DFT results

gallium replacing germanium at the interface between PtGe2(100) and Ge(001) (incorporated dose: 0.78x10^14 at/cm2) was studied in r2SCAN (remark: the Fermi level reaches a band edge; an idealized interface; this method failed its lab check), where its n-SBH shift relative to the undoped interface equals 0.00 eV.

Within HSE06 with spin–orbit coupling, a Ge0.78125Si0.21875/Ge0.65625Si0.34375 heterostructure, (110) orientation, at the in-plane lattice constant of Si0.75Ge0.25 is found to have a ΔE_c (Ge0.65625Si0.34375 relative to Ge0.78125Si0.21875) of -0.034 eV, a ΔE_v (Ge0.78125Si0.21875 relative to Ge0.65625Si0.34375) of 0.131 eV, a calculated band gap of Ge0.78125Si0.21875 of 0.631 eV and a calculated band gap of Ge0.65625Si0.34375 of 0.728 eV.

Within r2SCAN+rVV10, NiAl(110) on SiC(10−10) (4H structure) is found to have a metal–substrate distance of 1.56 Å.

Within HSE06, the magnesium silicon arsenide (110) [I-42d]/silver gallium sulfide (110) [I-42d] interface (remark: not checked against measurements) is found to have a ΔE_v (MgSiAs2 relative to AgGaS2) of 0.82 eV and a ΔE_c (MgSiAs2 relative to AgGaS2) of 0.29 eV.

Within r2SCAN+rVV10, P-3m1 SnSe2(0001) on C2/c BiO2(111) is found to have a work of interfacial separation of 0.48 J m-2, a d_min (film–substrate) of 1.75 Å and an interface dipole (ID) of -0.99 eV.

Within r2SCAN+rVV10, RuAl(110) on Al2O3(01−12) (corundum structure) (remark: this method failed a lab check: a work of adhesion's change between two substrates) is found to have a work of separation (WoS) of 1.35 J m-2, a work of adhesion (capped at twice the metal surface energy) of 1.35 J m-2 and an angle of contact of 120 °.

Within HSE06, Al_Si at the C54-TiSi2(010)/Si(001) interface (incorporated dose: 1.35x10^14 at/cm2) (remark: an idealized interface; the same calculation in r2SCAN failed its lab check) is found to have an n-type Schottky barrier height of 0.45 eV and a hole Schottky barrier height of 0.70 eV.

Within r2SCAN+rVV10 with HSE06 band edges, the tungsten mononitride (10-10) [P-6m2]/Cu2CdGeTe4(001) [I-42m] interface (remark: this method failed a lab check: a barrier's change between two metals on one substrate) is found to have an n-type SBH of 0.46 eV and a p-type SBH of 0.06 eV.

a Ga0.6875In0.3125Sb/Al0.75In0.25Sb heterostructure, (110) orientation, at the in-plane lattice constant of Al0.75In0.25Sb was studied in HSE06 with spin–orbit coupling, where its ΔE_c (Al0.75In0.25Sb relative to Ga0.6875In0.3125Sb) equals 0.812 eV, its ΔE_v (Ga0.6875In0.3125Sb relative to Al0.75In0.25Sb) equals 0.352 eV, its calculated band gap of Ga0.6875In0.3125Sb equals 0.251 eV and its calculated band gap of Al0.75In0.25Sb equals 1.415 eV.

Within r2SCAN+rVV10, ScNiBi(110) [F-43m] on top of potassium iodide (110) [Fm-3m] is found to have a work of interfacial separation of 0.43 J m-2, a d_min (film–substrate) of 2.68 Å and an interface dipole (ID) of 1.70 eV.

Within r2SCAN+rVV10, LaRh(010) [Cmcm] on top of platinum diphosphide (100) [Pa-3] (remark: this method failed a lab check: work of separation) is found to have a work of interfacial separation of 2.78 J m-2.

PbTi3O7(001) [P2_1/m] on top of hafnium silicate (100) [I4_1/amd] was studied in r2SCAN+rVV10, where its work of interfacial separation equals 0.74 J m-2, its d_min (film–substrate) equals 2.03 Å and its interface dipole (ID) equals -1.65 eV.

Within r2SCAN+rVV10 with HSE06 band edges, the gallium oxide (100) [C2/m]/TiPtGe(100) [F-43m] interface is found to have a ΔE_v (Ga2O3 relative to TiPtGe) of -3.41 eV and a ΔE_c (Ga2O3 relative to TiPtGe) of -0.75 eV.

Within r2SCAN+rVV10, rutile-structured titanium dioxide (110) with a platinum(001) overlayer is found to have a metal–substrate distance of 1.75 Å.

a film of lanthanum on InGaP2(001) was studied in r2SCAN, where its interface energy equals -4.22 J m-2.

a crystalline Hf3WC4 gate electrode on a-ZrO2 was studied in r2SCAN with HSE06 band edges (remark: a learned potential made the glass; doubtful), where its p-type SBH equals 3.83 eV.

TiH2 on β-Ga2O3(100) was studied in r2SCAN with HSE06 band edges (remark: this method failed its lab check), where its n-type SBH equals 0.34 eV and its p-type SBH equals 3.85 eV.

Within r2SCAN with HSE06 band edges, a film of IrGa on AlGaN2(0001) (remark: this method failed its lab check) is found to have an n-type SBH of 1.84 eV and a p-type SBH of 2.35 eV.

Within r2SCAN+rVV10, HfRu(100) [Pm-3m] on top of silver indium oxide (01-12) [R-3m] is found to have a d_min (film–substrate) of 1.95 Å and an interface dipole (ID) of 0.00 eV.

Within r2SCAN+rVV10, cobalt(110) [Fm-3m] on top of hafnium oxide (110) [Fm-3m] (remark: this method failed a lab check: work of separation) is found to have a work of interfacial separation of 2.40 J m-2.

Within r2SCAN+rVV10, Mo-terminated dimolybdenum boride (001) with a titanium nitride (001) overlayer is found to have a work of separation (WoS) of 3.14 J m-2, a work of adhesion (capped at twice the metal surface energy) of 3.14 J m-2 and a metal–substrate distance of 2.05 Å.

Ni3Sn4(001) [C2/m] on top of barium titanate (100) [Amm2] was studied in r2SCAN+rVV10 (remark: this method failed a lab check: work of separation), where its work of interfacial separation equals 1.41 J m-2.

the a-Zr0.7Si0.3O2/silicon heterojunction was studied in r2SCAN (remark: a learned potential made the glass; this method failed its lab check), where its density of the dielectric equals 4.330 g/cm^3 and its ε_inf (insulator) equals 3.728.

barium titanate (11-20) [R3m] on top of lanthanum vanadate (010) [P2_1/c] was studied in r2SCAN+rVV10, where its work of interfacial separation equals 1.39 J m-2, its d_min (film–substrate) equals 2.19 Å and its interface dipole (ID) equals -0.22 eV.